According to DFT-HSE06, the Bi$_\text{Te}$ defect (next to 1 Ti and 2 Zr) in a sheet of ordered Zr$_{0.75}$Ti$_{0.25}$Te$_2$ (1 in 24) has a calculated electronic gap between occupied and empty levels of 0.000 eV.
According to WC, Cd substituting for Sb in α-Cs3Sb2Cl9 (P-3m1) (25% Cd) has a calculated electronic gap between occupied and empty levels of 0.000 eV.